According to r2SCAN meta-GGA, a Zn2Co2La3(100) slab [C2/m] (terminated by a half-occupied layer of La over a half-occupied layer of Co and Co and, on the other side, terminated by a half-occupied layer of Co over a half-occupied layer of La and Zn) has an average surface energy of 1.13 J/m2 and a mean direction-averaged surface stress (tensile positive) of 1.0 N/m.